Task: estimate the transition-state theory on optB88-vdW//r2SCAN+rVV10 result for the reaction MoO2Br2 → MoO2Br* + Br* on bare Ru(0001) slab (1.01 nm² periodic slab, gas held at 10 Pa) (remark: r2SCAN+rVV10 missed its lab check on sticking probabilities; an upper limit; no saddle was found; the adsorbed molecule has a nearly broken bond).
Answer: log10 of the net rate per site in s⁻¹, ignoring competing reactions (150 °C) 4.2, log10 of the net rate per site in s⁻¹, ignoring competing reactions (250 °C) 4.1, log10 of the net rate per site in s⁻¹, ignoring competing reactions (350 °C) 4.1 and log10 of the net rate per site in s⁻¹, ignoring competing reactions (450 °C) 4.1